Calculated properties

r2SCAN molecular dynamics run on reconstructed amorphous SiO2 with free OH, plus 5.5 HF per nm², recoil ejection of HF from the surface, non-covalently held HF, kicked as one body along the outward normal with 1.144 eV, F depth 2.78 Å from the topmost atom, 1.45 nm² cell, 0 K, one trajectory (remark: may be off, as the trajectory didn't conserve energy well; a learned potential made the glass) finished: HF center-of-mass kinetic energy along the surface normal at 16.3 fs = 1.03 eV, HF center-of-mass kinetic energy along the surface normal at 32.8 fs = 0.93 eV, HF center-of-mass kinetic energy along the surface normal at 49.3 fs = 0.81 eV, HF center-of-mass kinetic energy along the surface normal at 68.8 fs = 0.69 eV, HF center-of-mass kinetic energy along the surface normal at 88.3 fs = 0.59 eV, HF center-of-mass kinetic energy along the surface normal at 109.3 fs = 0.48 eV